A neutral Y monovacancy (16-fold site) in Co6 Fe2 Ni1 Y3 in #12 (36-atom cell) was studied in r²SCAN, where its electronic density of states near the Fermi level (within about 0.4 eV) equals 0.804 states/eV per atom, its spin polarisation near the Fermi level equals -54.92 %, its total magnetic moment per cell equals 40.98 μ_B and its largest local magnetic moment (spin contribution) equals 2.886 μ_B. Within PET-OMAD-S (machine-learned potential), BeGeN2 in I-42d is found to have a bulk modulus K of 196 GPa. Within PBEsol, a Sn substitutional on Al in Al2 Ga1 In1 N4 in #121 (1 in 8) is found to have a substitution energy of 4.13 eV. Au3 Cu4 Rh1 in #12 was studied in PET-MAD-S 1.6 (machine-learned potential), where its wavenumber of the lowest-lying optical phonon at the Brillouin zone centre (negative if imaginary) equals 67.68 cm-1. Within r²SCAN, NaAg2PS4 in I-42m is found to have a hole eff. mass (directional harmonic avg.) of 0.743 m_e, a Hill shear modulus of 10.78 GPa, a Hill Young's modulus EH of 29.94 GPa, an elastic stiffness coefficient c11 of 64.87 GPa, an elastic stiffness coefficient c12 of 39.21 GPa and an elastic stiffness coefficient c13 of 41.69 GPa. Within r²SCAN, a Sb substitutional on Te in Cd1 Hg1 Mg2 Te4 in #82 (1 in 16) is found to have a lattice parameter a of 6.485 Å, a c-axis length of 13.17 Å, an average bond length at the dopant site (4 nearest neighbors) of 2.805 Å and a relative change in volume per atom of 0.035 %. A neutral O interstitial in As1 O1 Y1 Zn1 in #166 (32-atom cell, from the pure elements) was studied in HSE06 (remark: doubtful: it includes the strain energy of another functional's geometry), where its formation enthalpy equals -1.88 eV. Nb5 O1 Pt3 in #193 was studied in OFR2, where its electronic density of states near the Fermi level (within about 0.4 eV) equals 0.740 states/eV per atom. Within r²SCAN, a Te substitutional on P (site 2 of 2) in As2 Ga3 P1 in #156 (16.7% Te) is found to have a lattice parameter a of 4.001 Å, a c-axis length of 19.48 Å, an average bond length at the dopant site (4 nearest neighbors) of 2.697 Å and a relative change in volume per atom of 2.837 %. Within PBEsol+DMFT, Mn2TiCrTe6 in R3 is found to have a highest long-lived on-site d-electron moment in the paramagnetic (PM) phase of 3.430 μ_B and a largest instantaneous d-shell magnetic moment of 3.606 μ_B. A neutral Ga monovacancy (site 4 of 5) in Al1 Ga5 In2 P8 in #156 (48-atom cell, from the pure elements) was studied in AM05 (remark: doubtful: it includes the strain energy of another functional's geometry), where its formation enthalpy equals 4.30 eV. Within HSE06, Pd on a lattice site in α-elemental tin (1 in 32) (remark: doubtful: it includes the strain energy of another functional's geometry) is found to have a substitution energy of 0.85 eV.